Calculated properties

## amorphous InGaZnO4 of low density (5.53 g/cm³), 11 O atoms (those within 4 Å of the defect) at an O vacancy (charge +2; the missing O was bonded to 2 In, 1 Ga and 1 Zn; nearest metals Zn at 2.2 Å, In at 2.5 Å, In at 2.6 Å, Ga at 3.0 Å and Ga at 3.3 Å)
DFT (r2SCAN) results
remark: not checked against measurements; a learned potential made the glass; includes a lasting rearrangement of the glass; without the cell's charged background, about 0.2 eV higher per unit of positive charge
average initial-state O 1s core-level binding energy shift relative to the same atoms in the defect-free structure: 0.05 eV